| Crystal | Symmetry | Method | Remark | ΔHf [eV/atom] |
|---|---|---|---|---|
| TiMo₂RuC₂ | No. 44 | revPBE | doubtful: it includes the strain energy of another functional's geometry | -0.20 |
| NaAlS₂ | No. 156 | DFT-PBEsol | doubtful: it includes the strain energy of another functional's geometry | -0.96 |